According to HSE06, monoclinic InAlTe<sub>3</sub> (P2<sub>1</sub>/c, #14) has a calculated smallest valence-to-conduction band gap at the same k-point of 1.480 eV. According to mBEEF, Ge<sub>Ga</sub> (site 2 of 2) in monoclinic InGa<sub>2</sub>Al<sub>3</sub>Sb<sub>6</sub> (Cm, #8) (substituted fraction x = 1/6) (remark: doubtful: it includes the strain energy of another functional's geometry) has a substitution energy E<sub>sub</sub> of 1.01 eV. According to MACE-MPA-0 (machine-learned potential), Ba2Sn3O8 (C2/m) has a G<sub>VRH</sub> of 34.03 GPa, an E<sub>VRH</sub> of 90.89 GPa, a ν<sub>H</sub> of 0.335, a longitudinal wave velocity of the polycrystalline aggregate of 4.875 km/s, a polycrystalline transverse sound velocity of 2.426 km/s and a Debye temperature (elastic) of 316.7 K. At the BEEF-vdW level, the tetragonal Ti<sub>4</sub>NiBi<sub>2</sub>(101) surface (I4/mcm, #140) (10.8 Å thick film) shows a net spin moment of 0.10 μ_B/atom. At the HSE06 level, V<sub>Pt</sub><sup>0</sup> in rhombohedral Sr<sub>2</sub>PtAl (R3m, #160) (28-atom supercell, elemental reference states) (remark: doubtful: it includes the strain energy of another functional's geometry) shows an energy of formation of 3.19 eV. According to PBEsol, Fe<sub>Ga</sub> in chalcopyrite copper gallium selenide (substituted fraction x = 1/8) has a substitution energy E<sub>sub</sub> of 1.41 eV. At the r²SCAN level, V<sub>Au</sub><sup>0</sup> in trigonal Au<sub>2</sub>In<sub>6</sub>Sn (P-3m1, #164) (36-atom supercell) shows an electronic density of states near the Fermi level (within about 0.4 eV) of 0.348 states/eV per atom. At the r²SCAN+rVV10 level, the (110) surface of NiMoO4 (Cmcm) (9.4 Å film) (remark: doubtful: the run may have ended in a false, metastable or unconverged electronic or spin state) shows a net spin moment of 0.50 μ_B/atom. At the HSE06 level, Co<sub>Ni</sub> (6-fold site) in orthorhombic La<sub>7</sub>Ni<sub>16</sub> (Fmm2, #42) (substituted fraction x = 1/32) shows an electronic density of states near the Fermi level (within about 0.4 eV) of 0.416 states/eV per atom. According to HSE06, a neutral F vacancy (4-fold site) in CsCOF3 (P21/c) (24-atom cell) (remark: doubtful: a label or description may not fit the structure that was computed) has an average nearest-neighbor outward relaxation at the defect site of -0.114 Å. At the HSE06 level, rhombohedral SrAsH (R3m, #160) shows a calculated widest DOS gap near the Fermi level E<sub>F</sub> of 1.330 eV and a calculated HOMO-LUMO energy gap ΔE<sub>HL</sub> of 1.330 eV. According to r²SCAN, Mo3Ga4 (Immm) has an E<sub>form</sub> of 0.06 eV per atom. According to PBEsol, the hexagonal Hf<sub>4</sub>SbAsP<sub>2</sub>(11-20) surface (P-6m2, #187) (7.4 Å thick film) has a vacuum work function of 4.11 eV. At the PBEsol+DMFT level, tetragonal TiNi<sub>8</sub> (I4/mmm, #139) shows a largest lasting magnetic moment of any d shell in the paramagnetic regime of 0.189 μB, a largest unscreened (instantaneous) d-shell local moment of 1.610 μB and a quasiparticle mass enhancement 1/Z of 1.831. At the HSE06 level, the (100) surface of V5Al (Cmmm) (8.6 Å film) (remark: doubtful: it includes the strain energy of another functional's geometry) shows a surface energy σ of 2.72 J/m². At the r²SCAN level, orthorhombic K<sub>2</sub>Li<sub>4</sub>SbAs (Pmm2, #25) shows a bulk modulus of 20 GPa.